Simulation summary

Calculations on KLiGeF₆ in P312 with DFT-r2SCAN yield a lowest q = 0 optical phonon frequency ν_opt (minus sign if imaginary) of 91.23 1/cm, an average ε∞ of 1.854, a static refractive index n(0) averaged over directions of 1.362 and an extraordinary minus ordinary refractive index of -0.013.
With DFT-r2SCAN, we obtain for Li₂Tl₂STe₃ in C2 (+1% biaxial strain in the (001) plane) an average volume per atom of 32 A^3/atom.
With DFT-HSE06, we obtain for KGaGe in P63/mmc a cell parameter a of 4.240 Å, a lattice parameter c of 11.02 Å, a volumetric mass density of 3.514 g cm⁻³ and a mean nearest-neighbor separation of 2.860 Å.
Calculations on Ni₄TeS₃ in Pm with PBEsol+DMFT yield a maximum dynamically screened moment of a d shell in the paramagnetic state of 0.108 μ_B, a maximum equal-time d-shell moment of 1.087 μ_B and a quasiparticle mass renormalisation of 1.329.